First-principles data

Formula, Space group, Functional, Elastic stiffness c33 [GPa], Elastic stiffness c44 [GPa], Elastic stiffness c66 [GPa], experiment
KNbO3, Pm-3m, HSEsol, 463, 106, 106, "C44 = 90 GPa (cubic, high-temperature cubic phase)"
orthorhombic B2Os, "Pmmn, no. 59", revPBE, 737, 187, 188, -
geikielite (MgO3Ti), "R-3, no. 148", rev-vdW-DF2, 263, 79.6, 93.8, -
MAX-phase CGeTi2, -, MS2, 318, 131, 116, -